Simulation summary

a-Ta2O5 slab with 4.7 surface OH per nm², MoO2Cl2 adsorbed on a full inhibitor layer of aniline (bound by aniline + OH* → C6H6N* + H2O; 3.9 per nm²), 1.27 nm² of surface per supercell / r²SCAN+rVV10 (remark: not checked against measurements; one patch of a glass that a learned potential made; the slab has a lower form) / molecular adsorption energy (negative if bound): -0.54 eV